DFT results

Within HSE06 with spin-orbit coupling where it matters, at 300 K, AgZn2InTe4 (space group I-4) (carriers: holes) is found to have a m*_DOS,h (HSE06) of 0.71 m0.